Computed values

Crystal; Space group; System; Theory; Result
hcp metallic silver; -; -; PBE; minimum optical phonon frequency ω_min at the Γ point (imaginary modes negative) 65.30 1/cm
Ge2SSe; -; sheet; PBEsol; minimum optical phonon frequency ω_min at the Γ point (imaginary modes negative) 74.91 1/cm
potassium aurate(III); Cmcm; -; PBEsol; "minimum optical phonon frequency ω_min at the Γ point (imaginary modes negative) 84.00 1/cm; average high-frequency dielectric constant 3.584; n_avg (long-wavelength limit, mean over directions) 1.893"
SiO2; P6222; -; PBEsol; minimum optical phonon frequency ω_min at the Γ point (imaginary modes negative) -65.16 1/cm